DFT results

Task: estimate the HSE06 + Boltzmann transport with a constant mean free path result for TiFe [#221] (r2SCAN structure) (remark: not checked against measurements).
Answer: transverse orbital magnetoresistance Δρ/ρ (averaged over three axes, with field times mean free path at 100 T nm) 0.55 %, transverse orbital magnetoresistance Δρ/ρ (averaged over three axes, with field times mean free path at 1000 T nm) 47 %, longitudinal orbital magnetoresistance Δρ/ρ (averaged over three axes, with field times mean free path at 100 T nm) 0.023 % and longitudinal orbital magnetoresistance Δρ/ρ (averaged over three axes, with field times mean free path at 1000 T nm) 0.38 %

Q: What does LAK + Boltzmann transport with a constant mean free path give for Zr5AgIn3 [#193] (r2SCAN structure) (remark: not checked against measurements)?
A: The transverse orbital magnetoresistance Δρ/ρ (averaged over three axes, with field times mean free path at 100 T nm) is 4.6 %, the transverse orbital magnetoresistance Δρ/ρ (averaged over three axes, with field times mean free path at 1000 T nm) is 100 %, the longitudinal orbital magnetoresistance Δρ/ρ (averaged over three axes, with field times mean free path at 100 T nm) is 3.0 % and the longitudinal orbital magnetoresistance Δρ/ρ (averaged over three axes, with field times mean free path at 1000 T nm) is 43 %.

Q: What does PBEsol + Boltzmann transport with a constant mean free path give for ScCd3 [P63/mmc] (r2SCAN structure) (remark: not checked against measurements)?
A: The transverse orbital magnetoresistance Δρ/ρ (averaged over three axes, with field times mean free path at 100 T nm) is 1.7 %, the transverse orbital magnetoresistance Δρ/ρ (averaged over three axes, with field times mean free path at 1000 T nm) is 57 %, the longitudinal orbital magnetoresistance Δρ/ρ (averaged over three axes, with field times mean free path at 100 T nm) is 0.62 % and the longitudinal orbital magnetoresistance Δρ/ρ (averaged over three axes, with field times mean free path at 1000 T nm) is 14 %.

Q: What does r2SCAN with spin–orbit coupling + Boltzmann transport with a constant mean free path give for YPb3 [#221] (r2SCAN structure) (remark: not checked against measurements)?
A: The transverse orbital magnetoresistance Δρ/ρ (averaged over three axes, with field times mean free path at 100 T nm) is 1.5 %, the transverse orbital magnetoresistance Δρ/ρ (averaged over three axes, with field times mean free path at 1000 T nm) is 31 %, the longitudinal orbital magnetoresistance Δρ/ρ (averaged over three axes, with field times mean free path at 100 T nm) is 1.3 % and the longitudinal orbital magnetoresistance Δρ/ρ (averaged over three axes, with field times mean free path at 1000 T nm) is 23 %.

Q: What does HSE06 + Boltzmann transport with a constant mean free path give for α-titanium aluminium carbide 312 (r2SCAN structure) (remark: not checked against measurements)?
A: The transverse orbital magnetoresistance Δρ/ρ (averaged over three axes, with field times mean free path at 100 T nm) is 2.8 %, the transverse orbital magnetoresistance Δρ/ρ (averaged over three axes, with field times mean free path at 1000 T nm) is 58 %, the longitudinal orbital magnetoresistance Δρ/ρ (averaged over three axes, with field times mean free path at 100 T nm) is 1.1 % and the longitudinal orbital magnetoresistance Δρ/ρ (averaged over three axes, with field times mean free path at 1000 T nm) is 15 %.

Task: estimate the LAK + Boltzmann transport with a constant mean free path result for Y2Ir3Si5 [#72] (r2SCAN structure, axes c < a < b) (remark: not checked against measurements).
Answer: transverse orbital magnetoresistance Δρ/ρ (averaged over three axes, with field times mean free path at 100 T nm) 4.3 %, transverse orbital magnetoresistance Δρ/ρ (averaged over three axes, with field times mean free path at 1000 T nm) 87 %, longitudinal orbital magnetoresistance Δρ/ρ (averaged over three axes, with field times mean free path at 100 T nm) 2.1 % and longitudinal orbital magnetoresistance Δρ/ρ (averaged over three axes, with field times mean free path at 1000 T nm) 28 %

Q: What does LAK + Boltzmann transport with a constant mean free path give for SrPb [#63] (r2SCAN structure, axes c < a < b) (remark: not checked against measurements)?
A: The transverse orbital magnetoresistance Δρ/ρ (averaged over three axes, with field times mean free path at 100 T nm) is 1.1 %, the transverse orbital magnetoresistance Δρ/ρ (averaged over three axes, with field times mean free path at 1000 T nm) is 37 %, the longitudinal orbital magnetoresistance Δρ/ρ (averaged over three axes, with field times mean free path at 100 T nm) is 0.62 % and the longitudinal orbital magnetoresistance Δρ/ρ (averaged over three axes, with field times mean free path at 1000 T nm) is 9.1 %.

Task: estimate the LAK + Boltzmann transport with a constant mean free path result for Hf4NiP [#124] (r2SCAN structure) (remark: not checked against measurements).
Answer: transverse orbital magnetoresistance Δρ/ρ (averaged over three axes, with field times mean free path at 100 T nm) 4.3 %, transverse orbital magnetoresistance Δρ/ρ (averaged over three axes, with field times mean free path at 1000 T nm) 100 %, longitudinal orbital magnetoresistance Δρ/ρ (averaged over three axes, with field times mean free path at 100 T nm) 1.7 % and longitudinal orbital magnetoresistance Δρ/ρ (averaged over three axes, with field times mean free path at 1000 T nm) 29 %

Task: estimate the r2SCAN + Boltzmann transport with a constant mean free path result for Ta3S2 [#39] (r2SCAN structure, axes c < a < b) (remark: not checked against measurements; its Fermi surface is small, so slight doping could change this greatly).
Answer: transverse orbital magnetoresistance Δρ/ρ (averaged over three axes, with field times mean free path at 100 T nm) 5.5 %, transverse orbital magnetoresistance Δρ/ρ (averaged over three axes, with field times mean free path at 1000 T nm) 160 %, longitudinal orbital magnetoresistance Δρ/ρ (averaged over three axes, with field times mean free path at 100 T nm) 3.0 % and longitudinal orbital magnetoresistance Δρ/ρ (averaged over three axes, with field times mean free path at 1000 T nm) 38 %

Task: estimate the r2SCAN + Boltzmann transport with a constant mean free path result for ScZn12 [#139] (r2SCAN structure) (remark: not checked against measurements).
Answer: transverse orbital magnetoresistance Δρ/ρ (averaged over three axes, with field times mean free path at 100 T nm) 3.0 %, transverse orbital magnetoresistance Δρ/ρ (averaged over three axes, with field times mean free path at 1000 T nm) 73 %, longitudinal orbital magnetoresistance Δρ/ρ (averaged over three axes, with field times mean free path at 100 T nm) 1.9 % and longitudinal orbital magnetoresistance Δρ/ρ (averaged over three axes, with field times mean free path at 1000 T nm) 32 %

Task: estimate the HSE06 + Boltzmann transport with a constant mean free path result for Heusler LiRhGa2 (r2SCAN structure) (remark: not checked against measurements).
Answer: transverse orbital magnetoresistance Δρ/ρ (averaged over three axes, with field times mean free path at 100 T nm) 0.42 %, transverse orbital magnetoresistance Δρ/ρ (averaged over three axes, with field times mean free path at 1000 T nm) 14 %, longitudinal orbital magnetoresistance Δρ/ρ (averaged over three axes, with field times mean free path at 100 T nm) 0.24 % and longitudinal orbital magnetoresistance Δρ/ρ (averaged over three axes, with field times mean free path at 1000 T nm) 9.6 %